First-principles data

[PET-MAD-S 1.6 (machine-learned potential)] Mg4Au3Ge [R-3m]: wavenumber of the lowest-lying optical phonon at the Brillouin zone centre (negative if imaginary) = 38.22 1/cm
[r²SCAN+rVV10] TiPtS2Se2 [P-3m1]: V/N = 20.8 Å3/atom
[PBEsol] Ca4Mn3Zn [Pmm2]: near-Fermi-level density of states (DOS, window half-width ≈ 0.2 eV) = 0.977 states/eV per atom, spin polarisation near the Fermi level = -51.79 %, maximum local spin moment = 3.515 μ_B
[rVV10] NiO2 [P63mc]: V/N = 10.0 Å3/atom
[LDA] InSbS3 [P3m1]: V/N = 22.5 Å3/atom
[GAM] CaPdAl2Ge [I4mm]: heat of formation = -0.22 eV per atom
[r2SCAN] LaPdAuSn2 [P4/nmm], +0.75% uniaxial strain along [110]: lattice constant a = 4.678 Å, lattice parameter c = 10.76 Å, ρ = 9.588 g cm⁻³, average nearest-neighbor distance ⟨dNN⟩ = 2.821 Å, d_min(Pd–first shell) = 2.587 Å, longest Pd bond length in the first coordination shell = 2.675 Å
[PET-OMat-S (machine-learned potential)] CdSnSTe [Cm]: Voigt–Reuss–Hill shear modulus = 8.36 GPa, VRH Young's modulus = 21.91 GPa, Hill-averaged Poisson ratio = 0.310, polycrystalline longitudinal elastic wave velocity vl = 2.286 km/s, vt (polycrystal) = 1.199 km/s, θD from the mean sound velocity = 131.7 K